Ca4RhBi [C2/c] was studied in DFT-r2SCAN, where its resistivity times mean free path along worst axis equals 78.4 ×10⁻¹⁶ Ω m² and its spin polarisation of current equals 25 %.
Within r²SCAN+rVV10, BaAgS2 [P4/mmm] is found to have a resistivity times mean free path along worst axis of 936 ×10⁻¹⁶ Ω m².